Calculated properties

Al5Sn in Cmmm | HSE06 | density of states within about 0.2 eV of the Fermi level: 0.393 states/eV per atom
CuInSn in P4/nmm | BEEF-vdW | volume: 23 Å³/atom
KSbO2 in C2/c | PBEsol | elastic Debye temperature: 244.7 K
NbBSe in R-3m, +1.5% uniaxial deformation along [1-100], cell otherwise fixed | r2SCAN+D3(BJ) | lowest optical phonon at the zone centre (negative if imaginary): 102.0 cm⁻¹
In2SiSTe2 in P3m1 | r²SCAN (remark: without LO-TO splitting) | top optical phonon: 276 cm-1
CsTlPb2Cl6 in R3 | LDA (remark: doubtful: it relaxed to a cell whose proportions differ from the given one's by over 8%) | volume: 31 Å³/atom
PtAsO2F6 in Cmmm | rVV10 | net moment: 0.1 μB/atom
Cs5H4F in R-3m | OFR2 | volume: 30 Å³/atom